First-principles data

crystal	space group	case	method	remark	result
amorphous Al2O3 with 7.2 F per nm²	-	ligand transfer F* + AlH(CH3)2 → H* + AlF(CH3)2, which hands H to a top Al atom (originally bonded to 2 O and 2 F), 1.11 nm² cell	HSE06-D3(BJ)//r²SCAN+rVV10	not checked against measurements; one patch of a glass that a learned potential made; the surface is metastable, as it has a lower form	E(most strongly bound state found) − E(separated reactants) -2.41 eV; ΔEr from the lowest-energy bound state found to the separated products 2.26 eV
α-cristobalite SiO2(101) with 4.9 single silanols per nm²	-	gain peak (mostly the bend of CH bonded to two O) in the infrared difference spectrum (after less before, reacting groups only, field normal to the surface, 20 cm-1 line width) of the step O-HfCl3* + HCOOH → O-HfCl2(O2CH)* + HCl (earlier: HfCl4 binds at O-H and loses Cl as HCl), 1.6 nm² cell	r²SCAN+rVV10	not checked against measurements; the product may have lower forms	integrated absorption intensity A gained per cell, as for one IR line of equal height 64 km/mol
2H-molybdenum(IV) sulfide	-	substitutional N impurity at the S site paired with a substitutional Nb impurity at the Mo site (N_S–Nb_Mo), 2H polytype, at the measured lattice, charge -1, Cs symmetry, local vibrational mode: the highest of 4	r2SCAN	-	harmonic ¹⁴N → ¹⁵N isotope shift for the defect N atom -17.5 cm-1
wurtzite aluminum nitride	-	substitutional Sn impurity at the Al site (Sn_Al), charge 0, spin 1/2, about Cs symmetry, nucleus: N with 3 Al at 1.85 to 1.88 Å and 1 Sn at 2.16 Å, 2.16 Å from the atom with the most spin, mean of 3 alike	DD-PBE0 on HSE06 geometries	this charge is never the stable one	¹⁴N isotropic hyperfine coupling constant 70.1 MHz; ¹⁴N anisotropic hyperfine constant b (A∥ = a + 2b) 7.41 MHz; ¹⁴N nuclear quadrupole coupling constant 1.07 MHz; spin density integrated over the atom's Voronoi cell 0.156 electrons
gaseous Te(iPr)2	-	name: diisopropyltellurium	G0W0@ωB97X-D3(BJ)//ωB97X-D3(BJ)	-	binding energy of the occupied level numbered 1 from the HOMO, degenerate sets counted once 7.5 eV
a free-standing (101) film of 6 cation layers cut from anatase (I41/amd) TiO2	-	2×1 cell, bare, doped with 2 N for O and 1 O vacancy per 39 Å² cell, dopants in the second cation layer	r²SCAN+rVV10	not checked against measurements	N solution energy E_sol (NH3 as source, H2O as by-product) 2.723 eV per N; doping-induced change in the vacuum level difference (dopant-side surface minus opposite surface) -0.07 eV
dinickel silicide (Ni2Si)	Pnma, orthorhombic	substitutional Ge impurity at the Si site (Ge_Si)	r2SCAN	-	Bader charge on Ge 0.17 e; Ge site moment, m(Ge) 0 μB; V_rel 2.7 Å^3; minimum Ge-Ni distance 2.33 angstrom
In3AlAs4	P-43m	Ag on In's site, an ordered alloy	r²SCAN+rVV10 with HSE06 band edges	a charge may not be stable; such peaks were too low in GaN	PL peak position for radiative hole capture by the -2 charge state 0.75 eV
free-standing (100) film of 6 cation layers cut from body-centred tetragonal (P42/mnm) GaN	-	indexing cell 5.5 × 5.5 × 3.2 Å, surface cell 2×1, H2O coverage per face: 4 per 35 Å²	one-shot HSE06 on r²SCAN+rVV10 orbitals and geometries	the same calculation in r2SCAN+rVV10 missed its lab check	specific surface energy (mean of both faces, relative to the crystal and free H2O at 0 K) -1.1 J/m^2; E_ads per H2O on the clean slab (negative if exothermic) -1.261 eV
HfO2	Pca21	Al on Hf's site next to Sc on Hf's site, charge -1, spin 1/2, about C1 symmetry, nucleus: O with 1 Al at 1.99 Å and 2 Hf at 2.05 to 2.17 Å, 2.32 Å from the atom with the most spin	HSE06	this charge is never the stable one; the electron may be partly the host's own	p-orbital spin population in the atom's PAW sphere 0.164 electrons
Cu	Fm-3m	cleavage through a sheet of Be on Cu sites in the (100) plane, 3.92 Be per nm² or 1 per 4 primitive cells of the plane, neutral cell, cut between atomic planes 1.79 Å apart	r²SCAN+rVV10 on r²SCAN geometries	the same calculation in r2SCAN missed its lab check	E_seg per Be atom (bulk → relaxed cleavage surface, negative values weaken cohesion) 0.02 eV; relaxed (W_sep − W_sep,pure)/W_sep,pure 0.2 %
gas-phase dissociative ionization e⁻ + AcOnBu → CH3C(O)OCH2 + nPr⁺ (rearranged) + 2 e⁻	-	parent molecule: butyl acetate	CCSD(T)//ωB97X-D3(BJ)	a structure keeps a stray imaginary mode	thermodynamic energy threshold E_thr at 0 K 11.07 eV
the reaction AlH3(N(CH3)3)* → AlH3* + N(CH3)3* on Mo(110) precovered with 3.6 N(CH3)2 per nm²	-	1.12 nm² cell	r²SCAN+rVV10//rev-vdW-DF2	the same calculation in rev-vdW-DF2 missed its lab check on clean surfaces' barriers; the layer rearranges into a higher form than its reference, and a lower one may exist; no saddle, and the path may rise further	top of the proposed energy profile, with the gas-phase reactant as the zero of energy -0.82 eV
β-Ga2O3(010) (clean surface)	-	etch step (*F)(*O)2(*OH)GaF2 → the surface without it + GaF3(g) (GaF3 leaving; once the site has reacted with 3 HF), lateral cell size: 1.37 nm²	r²SCAN+rVV10	the surface is metastable, as it has a lower form	pre-reaction highest occupied energy level of the slab with respect to vacuum -6.68 eV; energy of the lowest unoccupied state of the initial slab, referenced to vacuum -4.79 eV
the gas-phase insertion SiH(CH3)3 + GeH2 → CH3Si(CH3)2GeH3	-	-	transition-state theory with Eckart tunneling on PW6B95-D3(BJ)//ωB97X-D3(BJ)	the same calculation in ωB97M-V missed its lab check on rates; a lower saddle may exist; overstated, as the saddle lies below the reactants; may be far slower at low pressure	log₁₀[k∞(100 °C)/(cm³ molec⁻¹ s⁻¹)] -9.6; log₁₀[k∞(200 °C)/(cm³ molec⁻¹ s⁻¹)] -10.0; log₁₀[k∞(300 °C)/(cm³ molec⁻¹ s⁻¹)] -10.5; log₁₀[k∞(400 °C)/(cm³ molec⁻¹ s⁻¹)] -10.8
gas-phase reaction Ta(N(CH3)2)5 + Si2H6 → TaH(N(CH3)2)4 + CH3N(CH3)SiH2SiH3	-	-	ωB97M-V//ωB97X-D3(BJ)	not checked against measurements	Δ‡H at 298 K (singlet PES, referenced to separated reactants) 34.4 kJ/mol
amorphous gallium zinc oxide with an atomic Ga:Zn ratio of 5:1	-	O atom (bonded to 2 Ga and 1 Zn; 2.78 Å from the defect) at an O vacancy (charge +2; the missing O was bonded to 2 Ga and 1 Zn; nearest metals Zn at 2.1 Å, Ga at 2.4 Å, Ga at 2.6 Å, Ga at 2.9 Å and Ga at 3.2 Å)	LAK on r²SCAN geometries	such values missed their lab check; a learned potential made the glass	oxygen-17 quadrupolar coupling C_Q 6.26 MHz
amorphous phase of In-Ga-Zn-O with 2:1:2 cation stoichiometry	-	O atom (neighbours Zn at 1.97 Å (which has 4 O), In at 2.04 Å (6 O), In at 2.09 Å (5 O)), undefected host, quenched structure no. 6, broadening width 1 eV, energies corrected to reproduce the experimental peak in ZnO	r²SCAN with a full core hole	such values missed their lab check; a learned potential made the glass	E_onset (O K-edge, σ = 0.25 Mb) 531.72 eV; normalized first moment of the O K-edge XAS spectrum over 528–548 eV 538.24 eV; photon energy of the 1st of 4 absorption maxima at the oxygen K edge 533.3 eV; O K-edge XAS peak position (peak 2 of 4) 535.2 eV; O K-edge XANES peak position (peak 3 of 4) 538.9 eV; 4th peak energy in O K-XANES (of 4 peaks) 543.1 eV
transition structure for formation of NbH2F3 and SiH3F via gas-phase ligand exchange of NbHF4 with SiH4	-	via the spin-singlet route	ωB97X-D3(BJ)	-	length of the forming Si–F bond 1.83 angstrom; Si–F Mayer bond order (forming bond) 0.58
diamond (carbon)	-	F on a lattice site (F_C), charge -2, C1 symmetry, atom: the defect's F, with 1 C as neighbours	PBEsol at r²SCAN's lattice	-	highest single-atom vibrational wavenumber with all other atoms frozen 843 cm-1
antipolar orthorhombic (Pbca) HfO2 with La on 6.25% of the cation sites and Nb on 6.25% of the cation sites	-	clamped to the polar phase's (001) plane at +2% biaxial strain, in its own lowest orientation, one quasi-random Hf28La2Nb2O64 cell	r²SCAN+rVV10	not checked against measurements	energy above the polar Pca2_1 film -18.6 meV per formula unit
amorphous phase of In-Ga-Zn-O with 3:2:1 cation stoichiometry	-	In atom (neighbours O at 2.12, 2.14, 2.15 and 2.19 Å; H at 1.76 Å; nearest metal Ga at 3.15 Å; 1.76 Å from the defect) at interstitial H (charge -1; as H on metal; nearest metals In at 1.8 Å, Zn at 2.1 Å, Ga at 2.7 Å, Zn at 3.1 Å and Ga at 3.5 Å)	r2SCAN	such values missed their lab check, which had only other elements; a learned potential made the glass; usually not the lowest form at this charge	C_Q(¹¹⁵In) -184 MHz; asymmetry parameter η of the electric field gradient tensor 0.43
diffusion of Si along the boundary of a Σ7 (321)[-111] symmetric tilt bicrystal of fcc Ir	-	-	PBEsol	the same calculation in r2SCAN missed its lab check	E(substitutional Si) − E(most stable Si state there) 0.00 eV; energy of the Si_Ir–V_Ir pair relative to the most stable Si state there 1.27 eV; energy penalty for Si as an interstitial or interstitialcy relative to its most stable state there 0.33 eV
ferroelectric LiNbO3	R3c	interstitial Ru	HSE06	a lower state may be missing; less sure for a partly filled d or f shell; the host's gap is unsure; the guest may have taken a host atom's site; this method missed its lab check	charge-state transition level (2+/+) under the CBM 0.78 eV; charge-state transition level (+/0) under the CBM 0.51 eV
HZO (HfZrO4)	Pc, monoclinic	substitutional Al impurity at the Hf site paired with a substitutional Ti impurity at the Hf site (Al_Hf–Ti_Hf), polar orthorhombic phase, Hf and Zr in alternate (001) planes, charge 0, spin 1/2, about C1 symmetry, nucleus: Zr with 7 O at 2.01 to 2.28 Å, 2.25 Å from the atom with the most spin	HSE06	a lower, rearranged state exists; the isotropic part is numerically unsure by about 3 MHz; the isotropic part lacks core polarization	isotropic ⁹¹Zr HFCC 6.01 MHz
molybdenum mononitride (MoN)	Pnma, orthorhombic	Re solute, chemical potentials bounded by the elemental phases or spontaneous vacancy formation, competing compounds not considered	optB86b-vdW on r²SCAN geometries	the same calculation in r2SCAN missed its lab check; the perfect host can distort, which makes this less sure; this route is in doubt	equilibrium activation energy for diffusion by the Mo vacancy mechanism, relative to its most stable site (Mo-rich limit) 3.82 eV; N-rich equilibrium activation enthalpy of diffusion via V_Mo, with its most stable site as the zero of energy 2.75 eV
tetragonal strontium titanium oxide	I4/mcm, tetragonal	substitutional Tc impurity at the Ti site (Tc_Ti), charge +1, spin 1, about C1 symmetry, nucleus: O with 1 Ti at 1.90 Å, 1 Tc at 2.01 Å and 2 Sr at 2.71 to 2.75 Å, 2.01 Å from the atom with the most spin	r²SCAN on HSE06 geometries	some of the distortion may be the host's own	¹⁷O NQCC -2.70 MHz; spin density integrated over the atom's Voronoi cell 0.072 electrons
rock salt ZnO with Al on 8.33% of the cation sites and compensating vacancies on 4.17% of the cation sites	-	stress-free, one quasi-random Zn42Al4O48 cell	r2SCAN	the same calculation in r2SCAN+rVV10 missed its lab check	ΔE relative to wurtzite 150.6 meV per formula unit
the reaction Mo(N(CH3)2)2* + H* → Mo(N(CH3)2)* + HN(CH3)2* on Mo/Si-terminated tetragonal MoSi2(110)	-	-	r²SCAN+rVV10//rev-vdW-DF2	this method puts whole depositions too far uphill	ΔE_rxn (species adsorbed separately) 0.63 eV
gaseous PdF(hfac)	-	name: fluoro(hexafluoroacetylacetonato)palladium	ωB97M-V//ωB97X-D3(BJ)	not checked against measurements; spin-contaminated	E(neutral) − E(anion) at the anion's equilibrium geometry 4.11 eV
Hf2Si2O5N2 (amorphous)	-	reaction Si-O + H2 → Si-H + H-O of one molecule with one Si-O bond, mean of representative bonds, n = 3	PBE0-D3(BJ) on r²SCAN+rVV10 geometries	the same calculation in r2SCAN+rVV10 missed its lab check on reaction energies; a learned potential made the glass; the search is unsure in glasses with a metal; at some sites the attacked bond doesn't fully break	energy of reaction from the separated gas molecule and glass, negative when energetically favored 1.54 eV
α-germanium	-	Bi on a lattice site paired with Ga on a lattice site (Bi_Ge–Ga_Ge), at the measured lattice, charge 0, atom: Ga with 3 Ge at 2.40 Å and 1 Bi at 2.68 Å, part of the defect	r²SCAN ΔSCF	such values missed their lab check, which had only other elements; one k-point can split like atoms by about 0.3 eV	Ga 2p core-level shift with respect to Ga_Ge in the -1 charge state 0.46 eV; initial-state Ga 2p binding-energy shift with respect to the Ga_Ge defect with charge -1 0.47 eV; Ga 2p XPS shift due to final-state effects (referenced to gallium substituting for germanium in the -1 charge state) -0.01 eV